DFT results

With r²SCAN+rVV10, we obtain for CsCdSb [P63/mmc] an energy of formation of -0.52 eV per atom.
With r2SCAN, we obtain for Ti4NbN5 [I4/m] an energy of formation of -1.78 eV per atom.